{"formula": "K4H2SeSI2", "sg": "Pm", "xc": "r²SCAN+D3(BJ)-ATM", "formation energy [eV atom⁻¹]": -1.30}
{"formula": "Ga₃NPAs", "sg": "P3m1", "case": "pressurized to 10 GPa", "xc": "PBEsol", "remark": "doubtful", "ω_p ∥ c [eV]": 1.238, "product of resistivity and electron mean free path along the c direction [10⁻¹⁶ Ω m²]": 146.2}
{"formula": "Ru₄PtAl₅", "sg": "P4/mmm", "xc": "r²SCAN-L", "calculated band gap [eV]": 0.00}
{"formula": "CrCdAlF₆", "sg": "P312", "case": "at the lattice parameters of CrCdInF₆", "xc": "HSE06", "lowest zone-center optical phonon frequency (negative if imaginary) [1/cm]": -102.5}
{"formula": "Sc₂NS", "sg": "P6₃/mmc", "xc": "HSE06", "remark": "doubtful: it includes the strain energy of another functional's geometry", "formation energy [eV atom⁻¹]": -2.04}
{"formula": "TaNb3Mo4", "sg": "Pmmm", "xc": "SCAN+rVV10", "formation energy [eV atom⁻¹]": -0.16}
{"formula": "VWIr₂", "sg": "Cmmm", "xc": "HSE06", "calculated band gap [eV]": 0.00}
{"formula": "WPd4", "sg": "I4/m", "xc": "r2SCAN", "density [g/cm3]": 13.68, "average nearest-neighbor distance ⟨d_NN⟩ [Å]": 2.714, "a-axis lattice constant [Å]": 6.215, "lattice parameter c [Å]": 3.831, "mean distance d_avg of the 12 nearest atoms from the Pd site [Å]": 2.760}